Calculated properties

| crystal | space group | case | theory | quadrupole coupling eQVzz/h of ⁶⁹Ga [MHz] | net spin on the atom (in its Voronoi cell) [electrons] |
|---|---|---|---|---|---|
| wurtzite gallium(III) nitride | P63mc | As incorporated on the N sublattice, charge +1, spin 1/2, about C1 symmetry, nucleus: Ga with 3 N at 1.92 to 1.93 Å and 1 As at 2.29 Å, 2.29 Å from the atom with the most spin | PBEsol on HSE06 geometries | 14.9 | 0.002 |